a-InGaZnO (In:Ga:Zn = 2:1:3), Zn atom (with a share of the trapped electrons; neighbours O at 1.93, 2.00 and 2.01 Å; nearest metal In at 2.52 Å; 1.86 Å from the defect) at an O vacancy (charge 0; the missing O was bonded to 3 In and 1 Zn; nearest metals In at 1.7 Å, Zn at 1.9 Å, In at 2.5 Å, In at 2.6 Å and In at 3.2 Å) | DFT-r2SCAN (remark: not checked against measurements; a learned potential made the glass; includes a lasting rearrangement of the glass; with the core hole its sign may differ) | initial-state Zn 1s core-level shift (CLS) from the mean Zn binding energy in the defect-free film: 0.78 eV | change in the atom's initial-state Zn 1s binding energy on introducing the defect: 0.63 eV
amorphous gallium zinc oxide with an atomic Ga:Zn ratio of 1:1, Zn atom (bonded to 5 O; to 6 O without the defect; 3.68 Å from the defect) at interstitial H (charge -1; as H on metal; nearest metals Zn at 1.7 Å, Zn at 1.7 Å, Ga at 2.6 Å, Ga at 3.0 Å and Zn at 3.4 Å) | DFT-r2SCAN (remark: not checked against measurements; a learned potential made the glass; the structure isn't a minimum in HSE06; usually not the lowest form at this charge; without the cell's charged background, about 0.2 eV higher per unit of positive charge; with the core hole its sign may differ) | initial-state Zn 1s core-level shift (CLS) from the mean Zn binding energy in the defect-free film: -0.07 eV | change in the atom's initial-state Zn 1s binding energy on introducing the defect: 0.10 eV
a-InGaZnO (In:Ga:Zn = 1:1:4), Zn atom (bonded to 4 O; 3.67 Å from the defect) at interstitial H (charge -1; as H on metal; nearest metals Zn at 1.6 Å, Ga at 2.2 Å, Ga at 2.6 Å, Ga at 3.0 Å and Zn at 3.1 Å) | DFT-r2SCAN (remark: not checked against measurements; a learned potential made the glass; usually not the lowest form at this charge; includes a lasting rearrangement of the glass; without the cell's charged background, about 0.2 eV higher per unit of positive charge; with the core hole its sign may differ) | initial-state Zn 1s core-level shift (CLS) from the mean Zn binding energy in the defect-free film: 0.35 eV | change in the atom's initial-state Zn 1s binding energy on introducing the defect: -0.04 eV
amorphous Ga-Zn oxide (Ga:Zn = 1:5), Zn atom (bonded to 5 O; to 4 O without the defect; 3.56 Å from the defect) at interstitial H (charge -1; as H on metal; nearest metals Zn at 1.6 Å, Zn at 1.7 Å, Ga at 3.3 Å, Zn at 3.4 Å and Zn at 3.5 Å) | DFT-r2SCAN (remark: not checked against measurements; a learned potential made the glass; usually not the lowest form at this charge; includes a lasting rearrangement of the glass; without the cell's charged background, about 0.2 eV higher per unit of positive charge; with the core hole its sign may differ) | initial-state Zn 1s core-level shift (CLS) from the mean Zn binding energy in the defect-free film: -0.12 eV | change in the atom's initial-state Zn 1s binding energy on introducing the defect: -0.40 eV
amorphous In-Ga-Zn oxide (In:Ga:Zn = 4:1:1), Zn atom (bonded to 4 O; 2.43 Å from the defect) at interstitial H (charge -1; as a hydroxyl; nearest metals Zn at 2.4 Å, In at 2.6 Å, In at 2.7 Å, In at 3.0 Å and In at 3.3 Å) | DFT-r2SCAN (remark: not checked against measurements; a learned potential made the glass; metals trap two of the electrons, and in HSE06 such forms are almost never as stable as charge +1; includes a lasting rearrangement of the glass; without the cell's charged background, about 0.2 eV higher per unit of positive charge; with the core hole its sign may differ) | initial-state Zn 1s core-level shift (CLS) from the mean Zn binding energy in the defect-free film: 0.56 eV | change in the atom's initial-state Zn 1s binding energy on introducing the defect: 0.59 eV
amorphous In-Ga-Zn oxide (In:Ga:Zn = 1:3:6), Zn atom (bonded to 4 O; 3.81 Å from the defect) at interstitial H (charge -1; as H on metal; nearest metals Zn at 1.7 Å, Zn at 1.7 Å, Ga at 2.9 Å, Zn at 3.1 Å and Ga at 3.4 Å) | DFT-r2SCAN (remark: not checked against measurements; a learned potential made the glass; usually not the lowest form at this charge; without the cell's charged background, about 0.2 eV higher per unit of positive charge; with the core hole its sign may differ) | initial-state Zn 1s core-level shift (CLS) from the mean Zn binding energy in the defect-free film: -0.12 eV | change in the atom's initial-state Zn 1s binding energy on introducing the defect: -0.09 eV
a-InGaZnO (In:Ga:Zn = 1:1:2), Zn atom (bonded to 5 O; 2.93 Å from the defect) at an O vacancy holding one H (charge -1; as H on metal; the missing O was bonded to 1 In, 1 Ga and 2 Zn; nearest metals In at 1.6 Å, Ga at 1.6 Å, Zn at 2.5 Å, Ga at 2.9 Å and Zn at 2.9 Å) | DFT-r2SCAN (remark: not checked against measurements; a learned potential made the glass; metals trap two of the electrons, and in HSE06 such forms are almost never as stable as charge +1; without the cell's charged background, about 0.2 eV higher per unit of positive charge; with the core hole its sign may differ) | initial-state Zn 1s core-level shift (CLS) from the mean Zn binding energy in the defect-free film: 0.04 eV | change in the atom's initial-state Zn 1s binding energy on introducing the defect: -0.10 eV
amorphous indium zinc oxide with an atomic In:Zn ratio of 1:1, Zn atom (bonded to 3 O and 1 H; to 4 O without the defect; 1.78 Å from the defect) at an O vacancy with one H 2.3 Å away (charge -1; as H on metal; the missing O was bonded to 1 In and 3 Zn; the metals nearest to the vacant site are In at 1.9 Å, Zn at 2.0 Å, Zn at 2.2 Å, Zn at 2.2 Å and In at 3.0 Å) | DFT-r2SCAN (remark: not checked against measurements; a learned potential made the glass; it may ionize in a larger cell; metals trap two of the electrons, and in HSE06 such forms are almost never as stable as charge +1; without the cell's charged background, about 0.2 eV higher per unit of positive charge; with the core hole its sign may differ) | initial-state Zn 1s core-level shift (CLS) from the mean Zn binding energy in the defect-free film: 0.54 eV | change in the atom's initial-state Zn 1s binding energy on introducing the defect: 0.32 eV
amorphous indium zinc oxide with an atomic In:Zn ratio of 1:3, Zn atom (bonded to 5 O; 3.91 Å from the defect) at an O vacancy with one H 4.1 Å away (charge -1; as H on metal; the missing O was bonded to 1 In and 3 Zn; the metals nearest to the vacant site are In at 1.4 Å, Zn at 1.8 Å, Zn at 2.1 Å, Zn at 2.7 Å and Zn at 3.3 Å) | DFT-r2SCAN (remark: not checked against measurements; a learned potential made the glass; it may ionize in a larger cell; metals trap two of the electrons, and in HSE06 such forms are almost never as stable as charge +1; without the cell's charged background, about 0.2 eV higher per unit of positive charge; with the core hole its sign may differ) | initial-state Zn 1s core-level shift (CLS) from the mean Zn binding energy in the defect-free film: -0.38 eV | change in the atom's initial-state Zn 1s binding energy on introducing the defect: -0.11 eV
amorphous indium zinc oxide with an atomic In:Zn ratio of 1:5, Zn atom (bonded to 4 O; 3.78 Å from the defect) at interstitial H (charge -1; as a hydroxyl; nearest metals Zn at 2.4 Å, Zn at 2.4 Å, In at 2.6 Å, Zn at 2.7 Å and In at 2.9 Å) | DFT-r2SCAN (remark: not checked against measurements; a learned potential made the glass; it may ionize in a larger cell; metals trap two of the electrons, and in HSE06 such forms are almost never as stable as charge +1; without the cell's charged background, about 0.2 eV higher per unit of positive charge; with the core hole its sign may differ) | initial-state Zn 1s core-level shift (CLS) from the mean Zn binding energy in the defect-free film: -0.07 eV | change in the atom's initial-state Zn 1s binding energy on introducing the defect: 0.12 eV
amorphous indium zinc oxide with an atomic In:Zn ratio of 5:1, Zn atom (bonded to 3 O and 1 H; to 4 O without the defect; 1.85 Å from the defect) at an O vacancy holding one H (charge +1; as H on metal; the missing O was bonded to 1 In and 2 Zn; nearest metals Zn at 1.8 Å, Zn at 1.9 Å, In at 2.0 Å, In at 3.2 Å and In at 3.7 Å) | DFT-r2SCAN (remark: not checked against measurements; a learned potential made the glass; without the cell's charged background, about 0.2 eV higher per unit of positive charge; with the core hole its sign may differ) | initial-state Zn 1s core-level shift (CLS) from the mean Zn binding energy in the defect-free film: 0.56 eV | change in the atom's initial-state Zn 1s binding energy on introducing the defect: 0.52 eV
amorphous gallium zinc oxide with an atomic Ga:Zn ratio of 1:2, Zn atom (bonded to 4 O; 3.38 Å from the defect) at interstitial H (charge -1; as H on metal; nearest metals Zn at 1.7 Å, Ga at 1.7 Å, Ga at 2.7 Å, Zn at 2.8 Å and Zn at 3.1 Å) | DFT-r2SCAN (remark: not checked against measurements; a learned potential made the glass; usually not the lowest form at this charge; without the cell's charged background, about 0.2 eV higher per unit of positive charge; with the core hole its sign may differ) | initial-state Zn 1s core-level shift (CLS) from the mean Zn binding energy in the defect-free film: -0.42 eV | change in the atom's initial-state Zn 1s binding energy on introducing the defect: 0.00 eV